Simulation summary

Crystal & Space group & System & Method & Result \\
\hline
orthorhombic CuFeCoGe$_{2}$ & Pmma & - & PBEsol+SOC & density of electronic states g(E) within roughly 0.4 eV on either side of the Fermi level 0.669 states/eV per atom \\
tetragonal HfZr$_{2}$CN$_{2}$ & I4/mmm & $\mathrm{P_{C}}$ defect, 1 out of 5 & DFT-PBEsol & ΔE$_{sub}$ 1.26 eV \\